Simulation summary

compound & case & theory & remark & E$_{mix}$ (reference: Hf$_2$VSe$_6$ and Zr$_2$VSe$_6$ sheets of the same type) [meV atom⁻¹] \\
\hline
VZrHfSe$_6$ & 2D sheet & LDA & doubtful: it includes the strain energy of another functional's geometry & -0.152 \\